Computed values

formula; space group; theory; resistivity–mean free path product along the worst axis [×10⁻¹⁶ Ω m²]
LaRh2GaSn intermetallic; P4/nmm, no. 129; r2SCAN meta-GGA; 29.0
Ca2LaMg5 intermetallic; I4/mmm, no. 139; r2SCAN meta-GGA; 25.1